Calculations on an atomically thin sheet of BaFSbSe2 in P21/c (layer number N = 1) with HSE06+D3 (remark: doubtful) yield a hole conductivity effective mass (directional harmonic mean) of 0.624 m_e.

Calculations on the (11-20) surface of SrCuAs in P63/mmc (4.2 Å film) with PET-MAD-S 1.6 (machine-learned potential) yield an E_surf of 0.91 J m⁻².

With PET-OMAD-S (machine-learned potential), we obtain for neutral V(P) (site 2 of 2) in As3In6NP2 in P1 (relative to the pure elements, supercell of 24 atoms) a ΔE_f of 1.96 eV.

Calculations on the (001) surface of HNSr in Cmcm (10.8 Å thick film) with HISS yield an EA of 0.98 eV.

With HISS, we obtain for the (10-11) surface of AlFe3Ge in R-3m (4.2 Å thick film) a theoretical VBM–CBM gap of 0.00 eV.

Calculations on neutral V(Te) (next to 3 Bi and 3 Sb) in a sheet of BiSbTe3 (relative to the pure elements, supercell of 20 atoms) with DFT (PBEsol) yield a ΔE_f of 1.78 eV.

With hybrid DFT (HSE06), we obtain for the (110) surface of W3Cr2 in P4/mmm (4.3 Å film) an E_vac − E_F of 4.78 eV.

Calculations on the (10-10) surface of GaPd2RhSc4 in R-3m (4.0 Å thick film) with DFT (r2SCAN) yield a D(E) averaged from about 0.2 eV below to about 0.2 eV above E_F of 0.670 states/eV per atom.

Calculations on neutral Pb(Zr) (8-fold site) in Pb3SbZr5 in P63/mcm (simulation box of 36 atoms) with DFT (PBEsol) yield a D(E) averaged from about 0.4 eV below to about 0.4 eV above E_F of 0.571 states/eV per atom.

With HSE12, we obtain for the (110) surface of Au2CsP in Cmcm (8.7 Å thick film) an EA of 2.35 eV.

With DFT (r2SCAN), we obtain for AlMg2NaS4 in I-42m (remark: doubtful) a hole conductivity effective mass (directional harmonic mean) of 1.897 m_e.

Calculations on neutral Al(Sb) (next to 1 Al and 3 In) in Al5InP4Sb2 in P3m1 (simulation box of 48 atoms) with r²SCAN-L (remark: doubtful: the average over energy may be far from the value at the Fermi level itself, and can even change the other way) yield a D(E) averaged from about 0.4 eV below to about 0.4 eV above E_F of 0.061 states/eV per atom.

Calculations on neutral In(i) in In2Ru in P4/mmm (simulation box of 24 atoms) with HISS yield a D(E) averaged from about 0.4 eV below to about 0.4 eV above E_F of 0.369 states/eV per atom.

With hybrid DFT (HSE06), we obtain for Ca substituting for Ti in cubic TiS2 in Fd-3m (1 in 16) a theoretical largest energy gap near the Fermi level of 0.488 eV and a theoretical gap between the highest occupied and lowest unoccupied levels of 0.000 eV. When undoped TiS2 (1T, P-3m1) is measured, the band gap is 0.17 eV.

Calculations on a neutral Pd-on-Ag antisite in FePd9Ag2 in P4/mmm (24-atom cell) with optPBE-vdW yield a D(E) averaged from about 0.4 eV below to about 0.4 eV above E_F of 1.107 states/eV per atom, a degree of spin polarisation around E_F of -18.86 %, a cell spin magnetic moment of 10.01 μ_B and a largest local magnetic moment (spin contribution) of 3.262 μ_B.

With AM05, we obtain for neutral V(Cl) in ClI2Li3 in Imm2 (simulation box of 30 atoms) a cell spin magnetic moment of 1 μ_B and a largest local magnetic moment (spin contribution) of 0.034 μ_B.